Simulation summary

Q: What does HSE06 on r²SCAN geometries give for a Ga atom (neighbours O at 1.84, 1.84 and 1.84 Å; H at 1.65 Å; nearest metal Zn at 2.87 Å; 1.65 Å from the defect) at an O vacancy holding one H (charge -1; as H on metal; the missing O was bonded to 1 In, 1 Ga and 1 Zn; nearest metals Ga at 1.8 Å, Zn at 2.1 Å, In at 2.3 Å, Zn at 2.9 Å and Zn at 3.2 Å) in amorphous InGaZnO4 with a low mass density of 5.24 g cm⁻³ (remark: such values missed their lab check; a learned potential made the glass; it may ionize in a larger cell; metals trap two of the electrons, and in HSE06 such forms are almost never as stable as charge +1)?
A: The ⁷¹Ga quadrupolar coupling constant C_Q is 23.5 MHz and the EFG asymmetry parameter η is 0.42.